DFT results

Crystal; System; Method; Remark; Reactant adsorption energy (negative if bound) [eV]; Reaction energy from separated reactants to product [eV]
Cl/Si(001)-(2×1), Cl-covered everywhere but the reaction site; reaction AsH3(g) → AsH2* + H* (dissociative adsorption) at the two atoms of one dimer (bare Si and bare Si), 2.36 nm² cell; HSE06-D3(BJ)//r2SCAN+rVV10 with a CCSD(T) cluster correction; not checked against measurements; -1.21; -2.69